Simulation summary

transition-state theory on rev-vdW-DF2//r2SCAN+rVV10 (no better than guessing on published processes) gives the initial uptake of Hf(NO3)4 after the inhibitor bis(dimethylamino)dimethylsilane (100 Pa; a layer with a one-molecule gap in each cell wherever it stays) on bare W(110) versus amorphous Si$_{3}$N$_{4}$ with 4.3 NH$_{2}$ and 4.3 NH per nm² (precursor at 10 Pa) (remark: this method missed its lab check on sticking probabilities; first steps on ideal surfaces, not a film's selectivity; one patch of a glass that a learned potential made; the limits are for a further step that takes 1 s or no time; the slab has a lower form; this approach missed its lab check on selectivity; uptake on Si3N4 may be too high; uptake on W(110) may be too high) a lower limit of log10 of the uptake rate on W(110) over that on Si3N4 (150 °C) of 0.0 and a upper limit of log10 of the uptake rate on W(110) over that on Si3N4 (150 °C) of 1.6.